{"formula": "CCO* → CO* + C* on W(110)", "xc": "optB88-vdW//rev-vdW-DF2", "remark": "the same calculation in rev-vdW-DF2 missed its lab check", "forward activation barrier from the adsorbed reactant [eV]": 0.77}
{"formula": "reaction chain-C6* → CCCC* + C2* on Si-terminated tetragonal MoSi2(112)", "case": "chain-C6: a chain of bare carbon atoms", "xc": "optB88-vdW//rev-vdW-DF2", "remark": "the same calculation in rev-vdW-DF2 missed its lab check", "forward activation barrier from the adsorbed reactant [eV]": 2.33}
{"formula": "cyclo[C(CHC)CH(O)CHCHCHCH]_ads → cyclo[C(CHC)CH(O)CHCCHCH]_ads + H_ads at the ruthenium (101̄1) surface", "xc": "r2SCAN+rVV10//rev-vdW-DF2", "remark": "the same calculation in rev-vdW-DF2 missed its lab check", "forward activation barrier from the adsorbed reactant [eV]": 0.68}
{"formula": "the reaction CHNHC* → CNHC* + H* on Ni(111)", "xc": "optB88-vdW//rev-vdW-DF2", "remark": "the same calculation in rev-vdW-DF2 missed its lab check", "forward activation barrier from the adsorbed reactant [eV]": 1.01}
{"formula": "elementary step CH₂NH₂* + * → CHNH₂* + H* on Mo₃Si(110) with Si termination", "xc": "RPBE//rev-vdW-DF2", "forward activation barrier from the adsorbed reactant [eV]": 1.05}
{"formula": "reaction MoH2Cp2* → MoH2(cyclo[CCHCHCHCH])(Cp)* + H* on Mo(110) precovered with 11.4 NH per nm²", "case": "lateral cell area: 1.75 nm²", "xc": "optB88-vdW//rev-vdW-DF2", "remark": "the same calculation in rev-vdW-DF2 missed its lab check on clean surfaces' barriers; it may split as it lands; the layer rearranges into a higher form than its reference, and a lower one may exist; the barrier may be too low, as DFT didn't follow the whole path", "forward activation barrier from the adsorbed reactant [eV]": 1.69}
{"formula": "loss of one H atom from adsorbed CH₂CNCH₂ to the Ni/Si-terminated NiSi(111) surface, leaving CH₂NCCH* and H*", "xc": "r2SCAN+rVV10//rev-vdW-DF2", "remark": "the same calculation in rev-vdW-DF2 missed its lab check; the surface itself rearranges", "forward activation barrier from the adsorbed reactant [eV]": 0.96}
{"formula": "reaction Mo((CH3)3CN)(NH2)* → Mo((CH3)3CN)* + NH2* on Mo/N-terminated β-Mo2N(001)", "xc": "rev-vdW-DF2", "remark": "this method missed its lab check; the program warned about an electronic state", "forward activation barrier from the adsorbed reactant [eV]": 1.35}
{"formula": "splitting of CH₃C(CH)NC(CH₃)(O)O* into co-products CH₃C(CH)N* and CH₃C(O)O* on the (111) face of copper", "xc": "optB88-vdW//rev-vdW-DF2", "remark": "the same calculation in rev-vdW-DF2 missed its lab check", "forward activation barrier from the adsorbed reactant [eV]": 0.33}
{"formula": "cleavage of acac* into CH₃CCHC(CH₃)O* and O* on Al/Co-terminated CoAl(110)", "case": "acac: acetylacetonate", "xc": "RPBE//rev-vdW-DF2", "forward activation barrier from the adsorbed reactant [eV]": 0.53}
{"formula": "elementary step WO(OH)Cl₂* + * → WOCl₂* + OH* on tetragonal WSi₂(112) with Si termination", "xc": "r2SCAN+rVV10//rev-vdW-DF2", "remark": "the same calculation in rev-vdW-DF2 missed its lab check; the surface itself rearranges", "forward activation barrier from the adsorbed reactant [eV]": 0.02}
{"formula": "surface reaction CH₂C(C)CH₂_ads → CH₂CC_ads + CH₂_ads on RuAl(100), Al termination", "xc": "rev-vdW-DF2", "remark": "this method missed its lab check", "forward activation barrier from the adsorbed reactant [eV]": 2.24}